Formula & System & Theory & Remark & Result \\
\hline
non-crystalline InGaZnO4 with 6.9 surface OH per nm² & reaction O-H* + O-GaEt2* → (O)2GaEt* + C2H6 (later ligand exchange; following O-H* + GaEt3 → O-GaEt2* + C2H6; the grafted Ga is bonded to two O of the surface), 1.16 nm² cell & transition-state theory on rev-vdW-DF2//r²SCAN+rVV10 & r2SCAN+rVV10 missed its lab check on barriers; a higher saddle may lie on the way; a lower path may exist; one patch of a glass that a learned potential made & log10 of the rate constant in s⁻¹ at 100 °C -8.1; log10 of the rate constant in s⁻¹ at 200 °C -3.9; log10 of the rate constant in s⁻¹ at 300 °C -1.1; log10 of the rate constant in s⁻¹ at 400 °C 0.8 \\
α-cristobalite SiO2(101) with 4.9 single silanols per nm² & etch step (*NH)SiF2(CH3) + HF(g) + NH3(g) → *NH2 + NH3(g) + SiF3(CH3)(g) (HF breaking the last Si-N back bond, with NH3 as the proton's relay), 1.63 nm² cell & transition-state theory on RPBE//r²SCAN+rVV10 & r2SCAN+rVV10 missed its lab check on barriers; a lower path may exist; a proton is already shared or passed in the adsorbed state & log₁₀ of the surface reaction rate constant k (s⁻¹) from the adsorbed state at 25 °C 6.0; log₁₀ of the surface reaction rate constant k (s⁻¹) from the adsorbed state at 250 °C 9.2; log₁₀ of the surface reaction rate constant k (s⁻¹) from the adsorbed state at 600 °C 11.0 \\
amorphous Si2N2O surface with 1.7 NH2/nm², 3.4 OH/nm² and 3.4 NH/nm² & etch step (*NH)2(*O)SiF + HCl(g) → (*NH)(*O)SiClF + *NH2 (HCl breaking the Si-N back bond), at the Si that starts bonded to F at 1.59, O at 1.64, N at 1.69 and N at 1.71 Å, whose 1.71 Å bond breaks, 1.18 nm² cell & transition-state theory on RPBE//r²SCAN+rVV10 & r2SCAN+rVV10 missed its lab check on barriers; a higher saddle may lie on the way; a proton is already shared or passed in the adsorbed state; its edge-sharing tetrahedra may be unusually reactive; one patch of a glass that a learned potential made; one site of one small amorphous model; the saddle covers only a later part of the step; the surface is metastable, as it has a lower form & log₁₀ of the surface reaction rate constant k (s⁻¹) from the adsorbed state at 25 °C -5.7; log₁₀ of the surface reaction rate constant k (s⁻¹) from the adsorbed state at 250 °C 2.1; log₁₀ of the surface reaction rate constant k (s⁻¹) from the adsorbed state at 600 °C 6.3 \\
θ-TaN(0001) capped by a complete NH layer in place of the next N plane & reaction N-Ta(NtBu)(NEt2)2* + H → N-Ta(NtBu)(NEt2)* + HNEt2 (ligand's removal by a hydrogen atom; following N-H* + Ta(NtBu)(NEt2)3 → N-Ta(NtBu)(NEt2)2* + HNEt2; the grafted Ta is bonded to one N of the surface), 0.89 nm² cell & transition-state theory on r²SCAN+rVV10 & not checked against measurements & log10 k (s⁻¹) for barrier crossing from the adsorbed state, 100 °C 0.5; log10 k (s⁻¹) for barrier crossing from the adsorbed state, 200 °C 3.2; log10 k (s⁻¹) for barrier crossing from the adsorbed state, 300 °C 5.0; log10 k (s⁻¹) for barrier crossing from the adsorbed state, 400 °C 6.2 \\
AlAs(110) (clean surface) & reaction Te(C2H5)2(g) → TeC2H5* + C2H5* (dissociative adsorption; TeC2H5 goes to the As atom and C2H5 to the Al atom) at two bonded surface atoms (bare Al and bare As), 1.36 nm² cell & transition-state theory on HSE06-D3(BJ)//r²SCAN+rVV10 & r2SCAN+rVV10 missed its lab check on barriers & log10 k for the surface reaction of the adsorbed reactant (k in s⁻¹, 400 °C) 0.0; log10 k for the surface reaction of the adsorbed reactant (k in s⁻¹, 550 °C) 2.5; log10 k for the surface reaction of the adsorbed reactant (k in s⁻¹, 700 °C) 4.2 \\
β-phase Si3N4 (0001) surface functionalized with NH2 at 6.0 groups/nm² and NH at 6.0 groups/nm² & etch step (*N)2(*NH)SiF + HF(g) + H2O(g) → (*N)2SiF2···*NH2 + H2O(g) (HF adding across the Si-N back bond (to *NH), with H2O as the proton's relay; biaxially strained by -2%), 1.44 nm² cell & transition-state theory on HSE06-D3(BJ)//r²SCAN+rVV10 & r2SCAN+rVV10 missed its lab check on barriers; other bonds change too; the products lie above the transition state & log₁₀ of the surface reaction rate constant k (s⁻¹) from the adsorbed state at 25 °C -11.8; log₁₀ of the surface reaction rate constant k (s⁻¹) from the adsorbed state at 250 °C -1.5; log₁₀ of the surface reaction rate constant k (s⁻¹) from the adsorbed state at 600 °C 4.0 \\
bare Co(0001) surface & reaction W(CO)5* → W(CO)4* + CO* (further dissociation; following W(CO)6 → W(CO)5* + CO*; the grafted W is bonded to three Co of the surface), 0.84 nm² cell & transition-state theory on RPBE//r²SCAN+rVV10 & not checked against measurements; the saddle may be that of another motion & log10 k_IS→TS (k in s⁻¹, IS = start of the path) at 100 °C 9.6; log10 k_IS→TS (k in s⁻¹, IS = start of the path) at 200 °C 10.4; log10 k_IS→TS (k in s⁻¹, IS = start of the path) at 300 °C 10.9; log10 k_IS→TS (k in s⁻¹, IS = start of the path) at 400 °C 11.2 \\
Mo(110) with 0.9×10¹⁴ I/cm² on its terrace & etch step *MoI + *I → MoI2(g) (the Mo is an adatom, and takes I from the terrace), 1.12 nm² cell & transition-state theory on RPBE//r²SCAN+rVV10 & not checked against measurements; a higher saddle may lie on the way; the products lie above the transition state & log10 of the rate constant for crossing the barrier (in s⁻¹) at 25 °C 7.5; log10 of the rate constant for crossing the barrier (in s⁻¹) at 250 °C 9.7; log10 of the rate constant for crossing the barrier (in s⁻¹) at 600 °C 10.8 \\